Computed values

Formula  Symmetry  Case  Theory  Remark  Result
amorphous 3:1:1 indium-gallium-zinc oxide  -  Ga atom (bonded to 5 O at 1.86 to 2.01 Å), defect-free, quenched sample 7  HSE06 on r2SCAN geometries  such values missed their lab check; a learned potential made the glass  NQCC C_Q for Ga-71 -10.1 MHz
monolayer WSe2  -  one impact of a neutral 25 eV Ar atom, incident along the normal, aimed at a point 0.1 Å from the highest W atom, on a line that passes 1.84 Å from Se at the top and 1.87 Å from Se at the top, slab at 0 K, depths below the host's highest atom, negative above it  r2SCAN molecular dynamics  one trajectory, not a mean  distance of the incident particle from the nearest target atom 1.2 fs into the simulation 3.88 Å; distance of the incident particle from the nearest target atom 7.1 fs into the simulation 3.33 Å; distance of the incident particle from the nearest target atom 13.1 fs into the simulation 2.81 Å; distance of the incident particle from the nearest target atom 19.2 fs into the simulation 2.37 Å; distance of the incident particle from the nearest target atom 26.4 fs into the simulation 2.08 Å; distance of the incident particle from the nearest target atom 42.9 fs into the simulation 1.91 Å
ordered AlSb0.125As0.875  F-43m  Br-on-As substitution, an ordered alloy, on the 24g site with 4 Al neighbours at a mean 2.47 Å  DD-RSH-CAM  -  (+2/0) level relative to the valence band maximum 1.18 eV; (+2/0) level's depth below the conduction band minimum 0.61 eV
wurtzite aluminum nitride  -  pair made of Hf at the Al position and Ge at the Al position (Hf_Al–Ge_Al), charge +1, spin 1/2, about C1 symmetry, nucleus: Al with 4 N at 1.88 to 1.89 Å, 3.16 Å from the atom with the most spin  PBEsol on HSE06 geometries  this charge is never the stable one  ²⁷Al C_Q 1.98 MHz; Voronoi spin population of the atom 0.014 electrons
iridium oxide (IrO2)  P42/mnm, #136  Mg at the Ir position (Mg_Ir), rich limits set by the pure elements or spontaneous vacancies, ignoring other compounds  r2SCAN  not checked against measurements  Mg impurity formation energy in the Ir-rich limit, referenced to bulk Mg -3.88 eV; Mg impurity formation energy in the O-rich limit, referenced to bulk Mg -6.74 eV
ordered Hf0.5Zr0.5O2  Pc, #7  pair made of Y at the Hf position and Al at the Hf position (Y_Hf–Al_Hf), polar orthorhombic phase, Hf and Zr in alternate (001) planes, charge -2, atom: O with 1 Al at 2.00 Å, 2 Zr at 2.08 to 2.22 Å and 1 Y at 2.45 Å, 2.0 Å from the defect  r2SCAN ΔSCF  such values missed their lab check  O 1s binding energy shift with respect to the corresponding site in the pristine bulk -0.70 eV; O 1s XPS chemical shift vs. the mean of all oxygen sites in the defect-free crystal -0.47 eV; O 1s BE shift due to initial-state effects, relative to the same lattice site in the pristine bulk -0.73 eV; core-hole screening component of the oxygen 1s XPS chemical shift vs. the same crystallographic site in the defect-free crystal 0.03 eV
monoclinic hafnium oxide  -  pair made of a H interstitial and S at the O position (H_i–S_O), charge 0, spin 1/2, on the O site with 3 Hf at a mean 2.08 Å, about C1 symmetry, nucleus: H with 1 S at 1.84 Å and 2 Hf at 1.98 to 2.36 Å, part of the defect and with the most spin  DD-PBE0 on HSE06 geometries  this charge is never the stable one  isotropic ¹H HFCC a_iso 627 MHz; ¹H anisotropic hyperfine constant b (A∥ = a + 2b) 7.97 MHz; Voronoi spin population of the atom 0.366 electrons
V_O + H near the interface of a-Al2O3 on a-SiO2  -  1.7 Å into the amorphous SiO2 from interface 1  HISS  one site in one model; the passivant doesn't stay bonded at the defect; not checked against measurements  E_b(H) at E_F = E_V of a-Al2O3 (vs. free H atom, E_b > 0 means bound) 5.42 eV
gaseous C6F14  -  name: perfluorohexane  G0W0@ωB97X-D3(BJ)//ωB97X-D3(BJ)  -  binding energy of occupied level 1, counted from the highest, with levels of like energy grouped 13.0 eV; binding energy of occupied level 2, counted from the highest, with levels of like energy grouped 14.3 eV; binding energy of occupied level 3, counted from the highest, with levels of like energy grouped 15.2 eV; binding energy of occupied level 4, counted from the highest, with levels of like energy grouped 15.8 eV; binding energy of occupied level 5, counted from the highest, with levels of like energy grouped 16.2 eV; binding energy of occupied level 6, counted from the highest, with levels of like energy grouped 16.6 eV
amorphous In-Ga-Zn oxide (In:Ga:Zn = 1:4:1)  -  O atom (bonded to 1 In, 2 Ga and 1 Zn; 2.90 Å from the defect) at an O vacancy holding one H (charge +1; as H on metal; the missing O was bonded to 1 In, 1 Ga and 1 Zn; nearest metals Ga at 1.9 Å, In at 2.2 Å, Zn at 2.2 Å, Ga at 3.4 Å and Ga at 3.6 Å)  HSE06 on r2SCAN geometries  such values missed their lab check; a learned potential made the glass  ¹⁷O quadrupole coupling constant (C_Q) 3.91 MHz
amorphous InZnO_x (In/Zn = 2/1)  -  O atom (bonded to 3 In and 1 Zn; 1.78 Å from the defect) at interstitial H (charge -1; as a hydroxyl; nearest metals Zn at 2.4 Å, In at 2.6 Å, In at 2.7 Å, Zn at 2.8 Å and In at 2.9 Å)  r2SCAN  not checked against measurements; a learned potential made the glass; it may ionize in a larger cell; metals trap two of the electrons, and in HSE06 such forms are almost never as stable as charge +1; includes a lasting rearrangement of the glass; without the cell's charged background, about 0.2 eV higher per unit of positive charge; with the core hole its sign may differ  O 1s XPS binding energy shift (initial-state approximation) referenced to the mean of all O sites in the defect-free film -0.03 eV; initial-state O 1s core-level binding energy shift relative to the same atom in the defect-free structure 0.20 eV
hafnium (Hf)  P63/mmc, #194  Ni dissolved  RPBE on r2SCAN geometries  the same calculation in r2SCAN missed its lab check on differences between solutes  activation energy for vacancy-mediated diffusion at equilibrium, referenced to the most stable site 2.78 eV